Calculated properties

r²SCAN+rVV10 gives HF-adsorbed rutile TiO2(110) (surface density 7.8 HF nm⁻², no preadsorbed species) (1.15 nm² slab cell) (remark: a rebuilt layer, which a real surface needn't reach; from a provisional projection; sensitive to the slab's thickness) a mean F-Ti ICOHP for added fluorine bonded to 1 Ti of -4.41 eV and an average covalent bond order ICOBI between F and Ti for newly added F bonded to 1 Ti of 0.58.